At the r²SCAN level, a neutral vacancy on the Y sublattice (site 4 of 4) in YAM [P2$_{1}$/c] (60-atom cell) shows a net spin magnetic moment per cell of 3 μ_B and a maximum site-projected spin moment of 0.792 μ_B. At the r2SCAN+rVV10 level, substitutional Sb on the S site (next to 1 Bi and 2 In) in Bi$_{2}$InS$_{4}$I [C2/m] (1 in 24) shows a net spin magnetic moment per cell of 1 μ_B and a maximum site-projected spin moment of 0.204 μ_B. According to r2SCAN+D3(BJ)-ATM, substitutional Hf on the Zn site (site 2 of 8) in zinc sulfide [P3m1] (1 in 24) (remark: doubtful: the moment doesn't fit the electron count, so bands are partly filled on this k-mesh) has a net spin magnetic moment per cell of 1.875 μ_B and a maximum site-projected spin moment of 0.793 μ_B. At the GGA-PBEsol level, a neutral vacancy on the Ni sublattice (site 2 of 7) in PtNi$_{14}$Cu [Amm2] (48-atom cell) (remark: doubtful) shows a net spin magnetic moment per cell of 25.92 μ_B. According to r²SCAN, a neutral Si self-interstitial in KAlSiO$_{4}$ [I$\bar{4}$] (28-atom cell) has a net spin magnetic moment per cell of 2 μ_B and a maximum site-projected spin moment of 0.551 μ_B. At the mBEEF level, substitutional Pt on the Ga site in chalcopyrite silver gallium sulfide (1 in 8) shows a net spin magnetic moment per cell of 3 μ_B and a maximum site-projected spin moment of 1.097 μ_B. At the r²SCAN level, I substituting for Br (site 1 of 2) in Na2PbMnBr6 [R3] (1 in 18) shows a net spin magnetic moment per cell of 15 μ_B and a maximum site-projected spin moment of 4.613 μ_B. At the GGA-PBEsol level, substitutional N on the O site (4-fold site) in SrAuO$_{2}$ [C2/m] (1 in 12) shows a net spin magnetic moment per cell of 1 μ_B and a maximum site-projected spin moment of 0.493 μ_B. At the r²SCAN level, substitutional Hg on the Cu site in K$_{2}$NaCuF$_{6}$ [Fm$\bar{3}$m] (1 in 4) shows a net spin magnetic moment per cell of 7 μ_B and a maximum site-projected spin moment of 1.153 μ_B. According to r2SCAN+rVV10, Ag substituting for Si (site 1 of 2) in α-Si3N4 [P31c] (1 in 24) has a net spin magnetic moment per cell of 1 μ_B and a maximum site-projected spin moment of 0.259 μ_B. According to r2SCAN+rVV10, N substituting for O (5-fold site) in Rb3FeO3 [C2/m] (1 in 12) has a net spin magnetic moment per cell of 1 μ_B and a maximum site-projected spin moment of 3.661 μ_B. At the GGA-PBEsol level, substitutional Cl on the Se site in Fr$_{3}$TeSe [P3] (1 in 6) (remark: doubtful) shows a net spin magnetic moment per cell of 0.198 μ_B and a maximum site-projected spin moment of 0.039 μ_B. According to HSE, Mn at the Ru position in ordered RuCl2.5I0.5 [Amm2, orthorhombic] (on 1 of 8 sublattice sites) (remark: doubtful) has a net spin magnetic moment per cell of 3 μ_B. At the r²SCAN level, substitutional Sn on the Bi site (7-fold site) in Bi$_{2}$OSF$_{2}$ [Pmc2$_{1}$] (1 in 8) shows a net spin magnetic moment per cell of 1 μ_B and a maximum site-projected spin moment of 0.162 μ_B. According to r²SCAN, a neutral vacancy on the Sr sublattice (next to 4 F and 5 O) in Sr$_{2}$FeO$_{3}$F [I4mm] (28-atom cell) has a net spin magnetic moment per cell of 2 μ_B and a maximum site-projected spin moment of 3.782 μ_B. At the r²SCAN level, Sc substituting for Li in Li2O [Fm-3m] (1 in 32) shows a net spin magnetic moment per cell of 2 μ_B and a maximum site-projected spin moment of 0.471 μ_B. According to r2SCAN+rVV10, substitutional W on the Pb site in B1 lead sulfide (1 in 16) (remark: doubtful: the moment doesn't fit the electron count, so bands are partly filled on this k-mesh) has a net spin magnetic moment per cell of 3.335 μ_B and a maximum site-projected spin moment of 2.018 μ_B. According to AM05, substitutional N on the O site in scandium oxyfluoride [Pnma] (1 in 16) has a net spin magnetic moment per cell of 1 μ_B and a maximum site-projected spin moment of 0.805 μ_B. According to TASK, a neutral vacancy on the Au sublattice (site 1 of 2) in AuAsS$_{4}$ [P$\bar{1}$] (36-atom cell) has a net spin magnetic moment per cell of 0.997 μ_B and a maximum site-projected spin moment of 0.255 μ_B. According to r²SCAN, substitutional Ag on the Mg site in wurtzite-derived Mg$_{2}$PN$_{3}$ (1 in 16) has a net spin magnetic moment per cell of 1 μ_B and a maximum site-projected spin moment of 0.248 μ_B. At the r²SCAN level, a neutral vacancy on the O sublattice (next to 1 Hf and 2 Ti) in Hf$_{2}$TiGeO$_{8}$ [Pmmm] (36-atom cell) (remark: doubtful: the moment doesn't fit the electron count, so bands are partly filled on this k-mesh) shows a net spin magnetic moment per cell of 0.778 μ_B and a maximum site-projected spin moment of 0.436 μ_B. According to BEEF-vdW, ZnAg$_{5}$Nb$_{2}$S$_{8}$ [C222] (far pair) has a net spin magnetic moment per cell of 2.001 μ_B and a maximum site-projected spin moment of 0.314 μ_B. At the r²SCAN level, a neutral Rb vacancy (next to 4 Au and 2 I) in Rb3AuI2 [I4/mmm] (30-atom cell) shows a net spin magnetic moment per cell of 1 μ_B and a maximum site-projected spin moment of 0.098 μ_B. According to GGA-PBEsol, a neutral vacancy on the Ti sublattice (site 1 of 2) in Cu$_{2}$Ti$_{3}$O$_{8}$ [C2/m] (26-atom cell) (remark: not the ground state; doubtful: the moment doesn't fit the electron count, so bands are partly filled on this k-mesh) has a net spin magnetic moment per cell of 0.735 μ_B and a maximum site-projected spin moment of 0.107 μ_B. According to r2SCAN+rVV10, substitutional Sr on the Y site in perovskite YGaO$_{3}$ [Pnma] (1 in 8) has a net spin magnetic moment per cell of 1 μ_B and a maximum site-projected spin moment of 0.179 μ_B. According to optB88-vdW, a neutral interstitial Cu atom in CrAlF$_{6}$ [R$\bar{3}$] (32-atom cell) has a net spin magnetic moment per cell of 13 μ_B and a maximum site-projected spin moment of 2.985 μ_B. According to LDA, Ba substituting for Cs in CsRbZn2P2 [P-3m1] (1 in 4) (remark: doubtful) has a net spin magnetic moment per cell of 0.000 μ_B and a maximum site-projected spin moment of 0.000 μ_B. At the r²SCAN level, N substituting for O (site 1 of 3) in ZnSiO3 [R3m] (8.33% N) shows a net spin magnetic moment per cell of 0.999 μ_B and a maximum site-projected spin moment of 0.561 μ_B. According to GGA-PBEsol, substitutional Sn on the vanadium site in scandium vanadate [Cmcm] (1 in 6) has a net spin magnetic moment per cell of 1 μ_B and a maximum site-projected spin moment of 0.300 μ_B. At the r²SCAN level, a neutral Sb antisite on the Cd site in ordered Cs$_{0.5}$K$_{0.5}$CdSb [P$\bar{3}$m1] (24-atom cell) (remark: doubtful: the moment doesn't fit the electron count, so bands are partly filled on this k-mesh) shows a net spin magnetic moment per cell of 0.667 μ_B and a maximum site-projected spin moment of 0.183 μ_B. According to GGA-PBEsol, substitutional N on the O site (site 3 of 4) in YScTi$_{2}$O$_{7}$ [C2] (7.14% N) has a net spin magnetic moment per cell of 1 μ_B and a maximum site-projected spin moment of 0.505 μ_B. According to r²SCAN, As substituting for Se in Zn3S2Se [P3m1] (1 in 4) (remark: doubtful: the moment doesn't fit the electron count, so bands are partly filled on this k-mesh) has a net spin magnetic moment per cell of 0.556 μ_B and a maximum site-projected spin moment of 0.151 μ_B.